Q: What does r²SCAN give for an O atom (bonded to 1 In, 1 Ga and 1 Zn; to 1 In, 1 Ga and 2 Zn without the defect; 2.23 Å from the defect) at an O vacancy holding one H (charge -1; as H on metal; the missing O was bonded to 3 In and 1 Ga; nearest metals Zn at 1.4 Å, In at 1.8 Å, In at 2.3 Å, Ga at 3.0 Å and Ga at 3.5 Å) in low-density amorphous InGaZnO4 (5.53 g/cm³) (remark: not checked against measurements; a learned potential made the glass; metals trap two of the electrons, and in HSE06 such forms are almost never as stable as charge +1; includes a lasting rearrangement of the glass; without the cell's charged background, about 0.2 eV higher per unit of positive charge; with the core hole its sign may differ)?
A: The O 1s binding energy shift in the initial-state approximation, relative to the O mean in the pristine film is 0.17 eV and the ΔE_B(O 1s, initial state) with respect to the same site in the defect-free cell is 0.30 eV.